Simulation summary

| Compound | Case | Functional | Remark | ε(0/-2) − E_VBM, In0.5Ga0.5As [eV] |
|---|---|---|---|---|
| As dangling bond backed by one each of As, Ga and In, with a SH group added, near the interface of Al2O3 on As-terminated In0.5Ga0.5As(001) | within In0.5Ga0.5As at 1.3 Å from interface 2, formed by Al2O3 and the lower In0.5Ga0.5As(001) surface terminated by arsenic | HISS | one site in one model; a lower structure may be missing; the passivant also bonds to other atoms; the passivant doesn't stay bonded at the defect; the defect moves or rebonds away from this site; a nearby site is lower; a lower state of another sort isn't counted; its depth differs with its charge; the same calculation in HSE06 missed its lab check | 0.73 |